Calculated properties

Li3PrSb2 in P-3m1 by r2SCAN -> formation energy from the elements -1.0 eV atom⁻¹